Calculated properties

Formula; Case; Method; Remark; ⁶⁷Zn quadrupolar coupling constant C_Q [MHz]
InGaZnO4 in a low-density amorphous state at 5.53 g/cm³; Zn atom (bonded to 4 O at 1.88 to 2.11 Å), sample 5, generated by quenching, no defect introduced; HSE06 on r2SCAN geometries; "such values missed their lab check; a learned potential made the glass"; -30.0